With r2SCAN, we obtain for B2S3 (Cc, #9) a net magnetic moment μ of 0.00 Bohr magnetons per atom. With HSEsol, we obtain for Cs4LiSn8TeI3Cl16 (P1, #1) a theoretical Eg^dir of 2.88 eV, a theoretical band gap with SOC of 2.69 eV, a calculated density of 3.72 g/cm^3 and a ΔE vs. competing phases of 42 meV/atom. With r2SCAN, we obtain for Cu6TaNbTe8 (F-43m, #216) an E_form of -0.34 eV atom⁻¹. Calculations on MgCu2 (P63/mmc, #194) with the RPA on formation and cohesion (on r2SCAN's orbitals) yield a RPA-calculated E_form of -0.13 eV atom⁻¹ and an E_coh (RPA) of 2.76 eV atom⁻¹. Experimentally, MgCu2 (C15, Fd-3m) has a formation enthalpy of -35 kJ/mol. With r2SCAN, we obtain for a Ni3GaB(1 1 0) slab (Pm-3m, #221) (without spin polarization) a workfunction of 4.61 eV. Calculations on Be2PoTe (P3m1, #156) with r2SCAN+rVV10 yield a shear modulus μ of 38 GPa and an elastic modulus of 94 GPa. With r2SCAN, we obtain for Cs4MgBi2 (I4/mcm, #140) a net magnetic moment μ of 0.09 Bohr magnetons per atom. With r2SCAN, we obtain for Na3Sm4BiRh5Ta3O24 (P21/m) an electronic dielectric constant of 7.19, a lowest optical phonon frequency of 39 1/cm, a highest optical phonon frequency for q → 0 including the nonanalytic term of 924 1/cm, a maximum principal-axis Born charge Z* for Ta of 11.71 e and a maximum refractive index n over all polarization directions of 2.71. With r2SCAN+rVV10, we obtain for ZnBe2Te3 (I-4m2) an atomic volume of 24.2 Å^3/atom. Calculations on Bi4MnS7 (P-3m1, #164) with HSE06 yield a theoretical Eg^dir of 1.39 eV. Calculations on BeB2O4 (I-4, #82) with r2SCAN yield a shear modulus μ of 172 GPa and an elastic modulus of 412 GPa. With HSE06, on the structure from r2SCAN, we obtain for Gd2Be3W2O12 (I41/acd, #142) an electronic dielectric constant of 4.16. With r2SCAN+rVV10, we obtain for a CuHgCdInS4(1 0 3) slab (I-4, #82) a surface energy γ of 0.67 J/m². Calculations on PbPt2O4 (P-1, #2) with r2SCAN+rVV10 yield a bulk modulus K of 117 GPa. With r2SCAN+rVV10, we obtain for Li2BiSbS4 (P2/m, #10) a net magnetic moment μ of 0.00 Bohr magnetons per atom. With r2SCAN, we obtain for Ta3WRe2C (Fd-3m, #227) a net magnetic moment μ of 0.00 Bohr magnetons per atom.